DFT results

We ran TM on hexagonal Zr3Ti3GaBiSb (P-6) (remark: doubtful: it includes the strain energy of another functional's geometry) and found that its energy relative to the composition-weighted average of Zr3Ti3GaSb2 and Zr3Ti3GaBi2 in their P-62m forms is 1.177 meV per atom.